DFT results

[PBE] ordered Sn₀.₅Ge₀.₅ [P6₃mc]: density of states at the Fermi level = 0.021 states/eV per atom
[PBEsol] RuCo₂Cu [Imm2], uniaxial strain ε = -4.5% along [010]: a = 2.587 angstrom, b = 7.773 angstrom, c = 4.453 angstrom, density = 10.47 g cm⁻³, average nearest-neighbor distance = 2.447 angstrom, shortest Co–X distance (X in the first shell) = 2.446 angstrom
[r²SCAN] ZrTi3Si4 [Cmc21], +3% biaxial strain in the (100) plane: theoretical band gap = 0.0 eV
[MACE-MPA-0 (machine-learned potential)] La₃Al₃N₂O₆ [Cm], uniaxial strain ε = -1.5% along [010]: average volume per atom = 15 Å^3/atom